First-principles data

zinc-blende InP, pair made of N substituting for P and a P vacancy, charge +1, atom: P with 4 In at 2.54 to 2.60 Å, 4.1 Å from the defect; PBEsol ΔSCF on r2SCAN geometries (remark: such values missed their lab check, which had only other elements; one k-point can split like atoms by about 0.3 eV); P 2p core-level shift (CLS) referenced to the ideal bulk crystal: 0.36 eV